First-principles data

r²SCAN+D3(BJ) gives C<sub>24</sub>Cl<sub>16</sub>N<sub>2</sub> (P2<sub>1</sub>/c, #14) a mean atomic volume of 17.6 Å³/atom.